First-principles data

gaseous Te(NH2)(NEt2) (name: amido(diethylamido)tellurium) was studied in binary-encounter-Bethe (BEB) theory on G0W0 levels//ωB97X-D3(BJ) (remark: not checked against measurements), where its peak position of the electron-impact ionization cross section equals 68 eV.

gaseous PhCHO (name: benzaldehyde) was studied in binary-encounter-Bethe (BEB) theory on G0W0 levels//ωB97X-D3(BJ) (remark: not checked against measurements), where its peak position of the electron-impact ionization cross section equals 77 eV.

Within binary-encounter-Bethe (BEB) theory on Hartree-Fock orbitals with an ωB97M-V threshold, gaseous B(iPr)3 (name: triisopropylborane) (remark: not checked against measurements) is found to have a peak position of the electron-impact ionization cross section of 74 eV.

gaseous SiFBr2 (name: dibromofluorosilyl radical) was studied in binary-encounter-Bethe (BEB) theory on G0W0 levels//ωB97X-D3(BJ) (remark: not checked against measurements), where its peak position of the electron-impact ionization cross section equals 68 eV.